When the etch step (*Si)SiH2Cl + HF(g) → *SiH + SiH2ClF(g) (HF breaking the last Si-Si back bond) on Si(111) with every top Si atom bearing a single H (cell area 1.15 nm²) is calculated with r2SCAN+rVV10 (remark: not checked against measurements), the pre-reaction adsorption energy, negative for a bound state is -0.25 eV, the reaction energy at infinite separation of both reactants and products is -1.12 eV, the energy of reaction from the isolated reactants to the adsorbed products, without desorption is -1.29 eV and the E$_{des}$(product) is 0.17 eV. When the etch step (*O)SiF3 + PF3(g) → *OPF2 + SiF4(g) (PF3 breaking the last Si-O back bond; once the site has reacted with 2 HF) on amorphous SiO$_{2}$ surface bearing 4.1 OH per square nanometer (four-coordinate Si site, Si-F = 1.56/1.57/1.57 Å and Si-O = 1.60 Å in the initial state, 1.60 Å bond dissociates, 1.45 nm² periodic cell) is calculated with HSE06-D3(BJ)//r2SCAN+rVV10 with a CCSD(T) cluster correction (remark: not checked against measurements; one patch of a glass that a learned potential made; one site of one small amorphous model; the surface is metastable, as it has a lower form), the pre-reaction adsorption energy (negative = favorable) is -0.31 eV, the energy of reaction for infinitely separated reactants and products is 0.35 eV and the ΔE$_{rxn}$ from isolated reactants to adsorbed products (before desorption) is 0.12 eV.